Calculated properties

InRhCoHf in F4̄3m
functional: r²SCAN
DOS at the Fermi level: 0.29 per eV per atom

OsRb₆F₁₂ in R3̄
functional: r²SCAN
absolute difference between majority- and minority-spin VBM energies: 0.23 eV
energy separation between the spin-up and spin-down conduction band minima: 4.71 eV

Sn₂Sr₅P₆ in Pbam
functional: r2SCAN+rVV10
electron mass parallel to the c-axis: 0.15 m0
electron effective mass m_e* along the b direction: 0.35 m0
electron effective mass along a: 0.44 m0

AgPtBr2F4 in C2/m
functional: r²SCAN
electron occupation of the 4d subshell per silver atom: 9.8
occupied Ag 4d band center relative to the Fermi level: -1.63 eV
electron occupation of the 5d subshell per platinum atom: 7.6
occupied Pt 5d band center relative to the Fermi level: -3.95 eV
electron occupation of the 4p subshell per bromine atom: 5.0
occupied Br 4p band center relative to the Fermi level: -2.88 eV